First-principles data

[HSE06 ΔSCF on r²SCAN+rVV10 geometries] α-cristobalite SiO2(101) with 4.9 single silanols per nm², Si atom (in C6H14NSi; bonded to N and 2 C, and to O of the surface) of the adsorbed product of the step O-H* + SiMe3(NC4H8) → O-SiMe2(NC4H8)* + CH4, coverage 0.61 per nm² (remark: not checked against measurements; the product may have lower forms): core-level Si 2p3/2 binding-energy shift (relative to Si bonded to N and 3 C in gaseous SiMe3(NC4H8)) = 1.29 eV